Computed values

- Pd₂Pt₃(101̄1) surface [R3̄m, rhombohedral], 4.8 Å film: GGA-PBEsol E_vac − EF 5.57 eV
- Ge [P3̄m1, trigonal], P at a substitutional site, under -2% of biaxial strain in the (0001) plane, 1 in 36: PET-OMat-S (machine-learned potential) ΔE_sub 0.15 eV
- 2H-S₂Sn, free-standing 2D crystal, 4 layers: LDA electron affinity (EA) 5.44 eV [measured: S2Sn (P-3m1): electron affinity 4.16 eV (single crystal, 300 K, slight surface contamination, possible band bending, XPS and IPES)]
- B₆MnTi₂ [R3̄m, rhombohedral]: GGA-PBE density of states within about 0.4 eV of the Fermi energy 0.396 states/eV per atom, spin polarization ratio near the Fermi energy 34.89 %, largest atomic spin magnetic moment 2.251 μB, mixing energy relative to MnB₂ and TiB₂ in the P6/mmm structure 71.01 meV/atom, Hill shear modulus 204.7 GPa, Young's modulus E in the Hill approximation 473.6 GPa